DFT results

| Formula | Space group | System | Functional | Remark | Result |
|---|---|---|---|---|---|
| reaction CF$_3$CH$_2$CHF$_2$(g) → CF$_3$CH$_2$CHF(g) + F(g) | - | parent molecule: 1,1,1,3,3-pentafluoropropane | CCSD(T)//ωB97X-D3(BJ) | not checked against measurements | bond dissociation energy at 0 K 5.10 eV |
| α-cristobalite SiO2(101) with 4.9 single silanols per nm² | - | surface O atom (bonded to Si, and to Hf of the adsorbate; 0.3 Å below the adsorbate-free surface's top heavy atom) beside the adsorbed product of the step Hf-O-H* + Ti(OMe)4 → Hf-O-Ti(OMe)3* + MeOH (earlier: HfCl4 binds at O-H and loses Cl as HCl, then H2O replaces the grafted group's Cl with OH, releasing HCl (three times)), coverage 0.61 per nm² | r2SCAN on r2SCAN+rVV10 geometries | the product may have lower forms | Bader charge of O (ground state) -1.47 e; Bader charge of O (with the core hole, counting its charge) -0.83 e |
| lone Mo adatom on the Al-alloyed Ta(110) surface, with Al in 25% of top-layer sites | - | - | transition-state theory on PBEsol with r2SCAN+rVV10's prefactor | not checked against measurements; the added element's arrangement is assumed; the prefactor is assumed, and may be tenfold off | rate per path of exchange with a surface atom (25 °C) 2.5e-12 s⁻¹; rate per path of exchange with a surface atom (100 °C) 2e-07 s⁻¹; rate per path of exchange with a surface atom (250 °C) 0.079 s⁻¹; rate per path of exchange with a surface atom (400 °C) 100 s⁻¹ |
| homogeneous gas-phase protolytic reaction between TiBr$_4$ and HI producing TiBr$_3$I and HBr | - | - | transition-state theory with Eckart tunneling on r2SCAN-D4//ωB97X-D3(BJ) | the same calculation in ωB97M-V missed its lab check on rates | log10 of the rate constant in cm³ molecule⁻¹ s⁻¹ (100 °C, high-pressure limit) -19.8; log10 of the rate constant in cm³ molecule⁻¹ s⁻¹ (200 °C, high-pressure limit) -18.2; log10 of the rate constant in cm³ molecule⁻¹ s⁻¹ (300 °C, high-pressure limit) -17.1; log10 of the rate constant in cm³ molecule⁻¹ s⁻¹ (400 °C, high-pressure limit) -16.3 |
| In-Ga-Zn oxide (amorphous, 1:1:2 metal atomic ratio) | - | O atom (bonded to 1 In, 1 Ga and 2 Zn; 3.00 Å from the defect) at an O vacancy (charge +2; the missing O was bonded to 1 In, 1 Ga and 2 Zn; nearest metals Zn at 2.4 Å, In at 2.5 Å, Zn at 2.7 Å, Zn at 2.9 Å and Ga at 3.0 Å) | LAK on r2SCAN geometries | such values missed their lab check; a learned potential made the glass; includes a lasting rearrangement of the glass | quadrupole coupling C_Q of ¹⁷O 2.70 MHz |
| cyclo[C(C(CH2)(CH3))CH(O)CHC(CH2)CHCH] adsorbed on Ru(0001) | - | - | rev-vdW-DF2 | - | shortest bond from adsorbate C to surface Ru 2.15 Å; shortest bond from adsorbate H to surface Ru 1.96 Å; shortest bond from adsorbate O to surface Ru 1.99 Å; longest C-C bond length within the adsorbate 1.54 Å; C-H bond length within the adsorbate 1.15 Å; C-O bond length within the adsorbate 1.42 Å |
| a-In$_2$O$_3$ | - | In atom (bonded to 6 O at 2.19 to 2.32 Å), melt-quench model no. 4, without defects | r2SCAN with semicore states | such values missed their lab check, which had only other elements; a learned potential made the glass | quadrupole coupling C_Q of ¹¹⁵In 98 MHz |
| the Al adatom on Al-terminated D019 Al3Y(10-11) | - | ideal cut, lowest-energy termination | r²SCAN | this method missed its lab check on pure metals' adatoms; this ideal face wouldn't be stable in equilibrium | migration barrier (along [010]) 0.85 eV; migration barrier (across [010]) 0.85 eV |
| In-Ga-Zn oxide (amorphous, 1:1:4 metal atomic ratio) | - | Zn atom (bonded to 5 O; 3.75 Å from the defect) at an O vacancy holding two H (charge +2; as one H on metal and a hydroxyl; the missing O was bonded to 2 Ga and 1 Zn; nearest metals Ga at 1.8 Å, Zn at 1.9 Å, Ga at 2.0 Å, Ga at 3.2 Å and Ga at 3.4 Å) | LAK on r2SCAN geometries | such values missed their lab check; a learned potential made the glass | quadrupole coupling C_Q of ⁶⁷Zn 16.0 MHz |
| amorphous Ga-Zn-O with Ga:Zn = 1:2 | - | O atom (bonded to 1 Ga and 3 Zn; 2.92 Å from the defect) at interstitial H (charge -1; as H on metal; nearest metals Zn at 1.6 Å, Zn at 1.6 Å, Zn at 2.6 Å, Zn at 2.8 Å and Zn at 3.5 Å) | r²SCAN | such values missed their lab check; a learned potential made the glass; usually not the lowest form at this charge; includes a lasting rearrangement of the glass; the sign means little, as η is near 1 | quadrupole coupling C_Q of ¹⁷O -2.73 MHz; field-gradient asymmetry η 1 |
| MoP | P-6m2 | free-standing 0.92 nm diameter [10-10] nanowire, 26 atoms per repeat, as Mo13P13 | PBEsol on rescaled r2SCAN geometries | functionals differ widely on its moments | largest atomic magnetic moment 0.00 μB |
| gas-phase reaction SnMe3(NiPr2) → SnMe3(NHiPr) + propene | - | - | transition-state theory on ωB97M(2)//PBE0-D3(BJ) | not checked against measurements | log10 of the high-pressure rate constant in s⁻¹ (200 °C) -15.3; log10 of the high-pressure rate constant in s⁻¹ (300 °C) -10.4; log10 of the high-pressure rate constant in s⁻¹ (400 °C) -6.8 |
| 180° wall with an (110) wall plane in the polar o-phase (Pca2_1) of ZrO$_2$ | - | with the tetragonal pattern reversed and the polar layers shifted by half a cell | GGA-PBEsol | not checked against measurements | change in polarization across the wall (with oxygen staying in its cation tetrahedron) 108.8 μC/cm² |
| a-InGaZnO$_4$ (low density, 4.75 g/cc) | - | Zn atom (neighbours O at 1.89, 1.96, 1.96 and 2.07 Å; nearest metal Ga at 2.99 Å; 5.54 Å from the defect) at an O vacancy holding one H (charge 0; as H on metal; the missing O was bonded to 2 In and 1 Zn; nearest metals Zn at 1.7 Å, In at 2.3 Å, In at 2.4 Å, Ga at 3.2 Å and Ga at 3.7 Å) | r²SCAN | not checked against measurements; a learned potential made the glass; the isotropic part lacks core polarization; this form is never the stable one in HSE06 | isotropic ⁶⁷Zn hyperfine coupling 11.9 MHz; principal ⁶⁷Zn hyperfine value (smallest in size) 10.8 MHz; principal ⁶⁷Zn hyperfine value (middle in size) 11.2 MHz; principal ⁶⁷Zn hyperfine value (largest in size) 13.7 MHz |
| gas-phase dissociative electron attachment e⁻ + CuH(hfac) → Cu(hfac)⁻ + H | - | hfac: hexafluoroacetylacetonato | PBE0-D3(BJ)//ωB97X-D3(BJ) | not checked against measurements; the double hybrid and the other functionals disagree | thermochemical threshold energy at 0 K 0.23 eV |
| the gas-phase dissociative ionization e⁻ + Pd(hfac)2 → Pd(hfac)⁺ + hfac + 2 e⁻ | - | hfac: hexafluoroacetylacetonato | ωB97M-V//ωB97X-D3(BJ) | not checked against measurements | thermochemical threshold energy at 0 K 12.22 eV |